[PBEsol] Au3Pt3Mn2 [No. 47]: energy of formation = -0.2 eV/atom
[LDA] V4AuAlC2 [P-6m2]: energy of formation = -0.5 eV/atom
[r2SCAN] Au4CaSb2 [No. 166]: energy of formation = -0.3 eV/atom
[HSE06] Al3Cu4 [No. 12]: energy of formation = -0.2 eV/atom
[PBEsol] Pd7Zr2 [No. 12]: energy of formation = -0.6 eV/atom
[r2SCAN] MgZr2Pt9 [P4/mmm]: energy of formation = -1.0 eV/atom
[r2SCAN+SOC] TiNa2N2 [No. 164]: energy of formation = -0.7 eV/atom
[MACE-MPA-0+D3(BJ) (machine-learned potential)] C7H8N4S [No. 4]: energy of formation = -0.1 eV/atom
[PBEsol] ZrHf5S2 [No. 5]: energy of formation = -0.7 eV/atom
[PBEsol] ScMoFe [Imma]: energy of formation = -0.1 eV/atom
[HSE06] Pt7Y [No. 225] (remark: doubtful: it includes the strain energy of another functional's geometry): energy of formation = -0.6 eV/atom
[r2SCAN] ZnHg2MgTe4 [No. 160], R3m configuration, 30% heteroatomic pairs: energy of formation = -0.5 eV/atom
[BEEF-vdW] ZnIr2Sc4 [No. 166]: energy of formation = -0.7 eV/atom
[LDA] MoCrC2 [No. 187]: energy of formation = -0.1 eV/atom
[HSE06] InGaO3 [C2/c]: energy of formation = -1.8 eV/atom
[PBEsol] ZrMgSe2 [No. 194]: energy of formation = -1.3 eV/atom